Calculated properties

According to r²SCAN, against HSE06's band edges, the Fe_Y defect in La3O6Y [R-3, #148] has a donor CTL below the CB minimum of 3.76 eV, an acceptor ionisation energy (E_A − E_V) of 3.59 eV and a deepest defect level measured from the nearest band edge of 1.79 eV. At the r²SCAN+rVV10 level, Cs2O3Sn2 [Pnma, #62] shows a magnetic moment per atom of 0.00 Bohr magnetons per atom. According to r2SCAN, CuTe4Y5 [I4/m, #87] has a shear modulus of 34 GPa and a Young's modulus of 86 GPa. At the r2SCAN level, the Cl_i defect in N3Sc2Zr [Immm, #71] (remark: with one N atom pushed out of its site, with the framework broken) shows a binding energy of an extra chlorine atom to the host lattice of -6.11 eV. According to r2SCAN, Mg2O6SbSc [R3, #146] has a magnetic moment per atom of 0.00 Bohr magnetons per atom. At the r2SCAN level, the dilute limit of Hf doping in ordered W0.875Mo0.125 [R-3m, #166] shows a solution energy of Hf relative to its pure element of -0.19 eV, a heat of solution of hafnium at its solubility limit of 0.30 eV and a volume change per Hf solute atom of 3.9 Å³. According to r2SCAN, the (010) surface plane of CrB-type ScSi [Cmcm, #63] has a r2SCAN-calculated energy of nondissociative adsorption of N2 of -0.52 eV. According to r2SCAN, the (001) surface plane of GeSmTi [I4/mmm, #139] has a surface energy σ of 0.68 J m-2. At the r2SCAN level, C4NbScZr2 [Cmmm, #65] shows an elongation ratio of the Wulff shape of 1.02, an equilibrium morphology flatness of 1.01, a weighted surface energy γ̄ (Wulff shape) of 1.605 J m-2, an E_f of a 5 nm nanoparticle of -0.675 eV per atom and a degree of sphericity of the equilibrium crystal habit of 0.81. At the the study of a defect (r²SCAN, along one configuration coordinate) level, the C_S defect in rock-salt MgS shows a full width at half-maximum (FWHM) of the defect-related PL band at 300 K of 0.52 eV and a defect electron-phonon coupling strength (Huang-Rhys S) of 18.5. At the r²SCAN+U level, the (10-14) surface plane of Fe2MgO24P6SrTi2 [R3, #146] shows a surface energy σ of 0.64 J m-2. At the LDA level, Ti2AsTe2 [R-3m] (compare: mixture) shows a volume in the local-density approximation of 21.25 A^3/atom and an E_f (LDA) of -0.851 eV per atom.